formula	system	theory	remark	intrinsic activation energy (adsorbed state to transition state) [eV]	transition-state energy relative to the separated reactants [eV]	backward activation energy from the adsorbed product complex [eV]	overall energy barrier including desorption (largest rise from any state to a subsequent one) [eV]
α-cristobalite SiO2(101) with 4.9 single silanols per nm²	reaction O-Ge(OEt)3* + NH3 → O-Ge(NH2)(OEt)2* + EtOH (co-reactant's ligand exchange; following O-H* + Ge(OEt)4 → O-Ge(OEt)3* + EtOH; the grafted Ge is bonded to one O of the surface), 1.63 nm² cell	HSE06-D3(BJ)//r2SCAN+rVV10 with a ωB97M-V cluster correction	r2SCAN+rVV10 missed its lab check on barriers; a higher saddle may lie on the way	0.94	0.21	0.53	1.24